## gas-phase electron-impact dissociative ionization RuClBr3 + e⁻ → Br⁺ + RuClBr2 + 2e⁻
B2GP-PLYP-D3(BJ)//ωB97X-D3(BJ) results
remark: not checked against measurements
thermochemical threshold at 0 K: 14.02 eV

## the gas-phase reaction GeMe3(tBu) → GeHMe3 + Me2C=CH2
PBE0-D3(BJ) results
imaginary frequency of the transition state (absolute value): 848 1/cm
d(C-H) of the breaking bond in the transition state: 1.733 Å
d(Ge-C) of the breaking bond in the transition state: 2.416 Å
internuclear distance of the partially formed Ge-H bond in the activated complex: 1.778 Å

## organosilicate glass (SiCOH) with two methyl groups to three Si (modelled as Si27C18O45H54), one Cl2 molecule
rev-vdW-DF2 on r²SCAN+rVV10 geometries results
remark: not checked against measurements; the glass is a bond-switching model; for the intact gas, which may also react with the glass; in some cells a lower path may be missing, or the top is approximate, as no saddle converged, or what the saddle joins is unconfirmed
gas permeation barrier, taken as the maximum insertion energy along the easiest path through the glass with respect to the free gas (median of 5 supercells): 0.42 eV
activation energy for diffusion, from the most stable site to the top of the easiest path through the glass (median of 5 cells): 0.84 eV

## interstitial Zr inside the layer in free-standing monolayer 1T-ZrSe2
HSE06 results
remark: depends on the cell's size; the same atoms are lower as another defect; not checked against measurements
binding energy of the free neutral atom to the sheet (positive if bound): 4.67 eV

## fcc Cu Σ11 (332)[1-10] symmetric tilt grain boundary containing Al solute, X_Cu substitutional at the GB, distance to GB plane 1.1 Å, one X atom per 1.20 nm²
r²SCAN results
remark: this method missed its lab check
impurity segregation energy with respect to the substitutional position in bulk Cu (negative = attractive): -0.01 eV

## gas-phase reaction TiCp(OMe)3 + H2O → Ti(OH)(OMe)3 + CpH
ωB97M-V//PBE0-D3(BJ) results
remark: not checked against measurements; the barrier from the reactants' complex may be much higher
ΔH‡ (298 K), one step, relative to separated reactants: 82.2 kJ/mol
Gibbs free energy of activation at 298 K and 1 bar (one step, relative to separated reactants): 129 kJ/mol
Gibbs free energy of activation at 500 K and 1 bar (one step, relative to separated reactants): 160 kJ/mol
Gibbs free energy of activation at 700 K and 1 bar (one step, relative to separated reactants): 191 kJ/mol

## a-HfO2 (6.7 OH/nm²), reaction O-[C4H12NSi]* + HfCp(OMe)3 → O-Hf(C5H5)(OMe)2* + [C4H12NSi]OMe (HfCp(OMe)3 = (cyclopentadienyl)trimethoxohafnium) at a full inhibitor layer of bis(dimethylamino)dimethylsilane (bound by SiMe2(NMe2)2 + H* → SiC4H12N* + C2H7N; 1.7 per nm²), 1.19 nm² surface unit cell, gas-phase pressure of 10 Pa
transition-state theory on ωB97M-V//r²SCAN+rVV10 results
remark: not checked against measurements; no saddle was found; one patch of a glass that a learned potential made; the products lie above the transition state; with estimated vibrations
log10(r_net / s⁻¹) per site at 150 °C, competing reactions neglected: -4.7
log10(r_net / s⁻¹) per site at 250 °C, competing reactions neglected: -5.2
log10(r_net / s⁻¹) per site at 350 °C, competing reactions neglected: -5.6

## reaction SiFI(g) + e⁻ → SiI⁺(g) + F(g) + 2e⁻
B2GP-PLYP-D3(BJ)//ωB97X-D3(BJ) results
remark: not checked against measurements
thermochemical threshold at 0 K: 13.23 eV

## vapor-phase conversion of NbI5 and Zn(C2H5)2 into Nb(C2H5)I4 and Zn(C2H5)I by exchange of ligands
ωB97X-D3(BJ) results
r(Nb–C) for the bond formed in the first product: 2.15 Å
Nb–C Mayer bond order in the first product (new bond): 1.09
Hirshfeld atomic charge of niobium in product 1: 0.54 e
interatomic distance R(Zn-I) of the newly created bond in the second product: 2.42 Å
MBO of the newly formed Zn–I bond in product 2: 1.10
Hirshfeld charge of the zinc atom in the second product: 0.45 e

## Ru(0001) slab with an ordered (2×2) overlayer of O adatoms in threefold hcp positions (¼ monolayer), C atom (bonded to 2 H, N and C) of intact adsorbed BuNH2, surface coverage 0.99 nm⁻²
PBEsol ΔSCF on r²SCAN+rVV10 geometries results
remark: its lab check passed, but had no case like this
C 1s XPS peak position on a Fermi-referenced binding-energy scale calibrated with one measured line: 285.56 eV

## monoclinic ZrO2(001) on amorphous SiO2, Zr atom (bonded to 7 O at 2.05 to 2.27 Å; 6.3 Å into the monoclinic ZrO2 from the interface) in a stack
HSE06 results
remark: one small model of the interface
ground-state intrinsic atomic orbital charge q_IAO of Zr: 1.60 e

## α-cristobalite SiO2(101) with 4.9 single silanols per nm², band of the O-H stretch of weakly hydrogen-bonded OH bonded to Si (one mode per cell) at the reacting site after the step Mo(CO)6 → Mo(CO)5* + CO, 1.6 nm² cell
rev-vdW-DF2 results
remark: such values missed their lab check in r2SCAN+rVV10; the product may have lower forms
ω_harm: 3678 1/cm